Simulation summary

* Al(CH3)ClF adsorbate on the Al/Ru-terminated RuAl(110) facet: optB88-vdW//rev-vdW-DF2 (remark: the same calculation in rev-vdW-DF2 missed its lab check on binding energies) harmonic free energy of adsorption at 10 Pa (200 °C) -0.62 eV, harmonic free energy of adsorption at 10 Pa (300 °C) -0.35 eV, harmonic free energy of adsorption at 10 Pa (400 °C) -0.08 eV